We ran transition-state theory on r2SCAN+rVV10 on 2,2,6,6-tetramethyl-3,5-heptanedione (enol) adsorbed on bare (100) face of TiN (cell footprint 1.78 nm²) (remark: not checked against measurements) and found that its Arrhenius activation energy of molecular desorption (250 °C) is 2.34 eV, its log10 of the prefactor of molecular desorption in s⁻¹ (250 °C) is 19.7, its log10 of the rate constant of molecular desorption in s⁻¹ (150 °C) is -8.2, its log10 of the rate constant of molecular desorption in s⁻¹ (250 °C) is -2.8, its log10 of the rate constant of molecular desorption in s⁻¹ (350 °C) is 0.8 and its log10 of the rate constant of molecular desorption in s⁻¹ (450 °C) is 3.4. When MoCl5 adsorbed on a full inhibitor layer of bis(dimethylamino)dimethylsilane (bound by SiMe2(NMe2)2 + H* → SiC4H12N* + C2H7N; 3.1 per nm²), less one molecule per cell, on non-crystalline Ta2O5 with 4.7 surface OH groups per square nanometer (cell footprint 1.27 nm²) is calculated with transition-state theory on rev-vdW-DF2//r2SCAN+rVV10 (remark: not checked against measurements; one patch of a glass that a learned potential made; the adsorbed precursor is ionized, so this holds only at about one per cell; the slab has a lower form; with estimated vibrations), the Arrhenius activation energy of molecular desorption (400 °C) is 0.70 eV, the log10 of the rate constant of molecular desorption in s⁻¹ (250 °C) is 9.7, the log10 of the rate constant of molecular desorption in s⁻¹ (400 °C) is 11.3 and the log10 of the rate constant of molecular desorption in s⁻¹ (550 °C) is 12.2.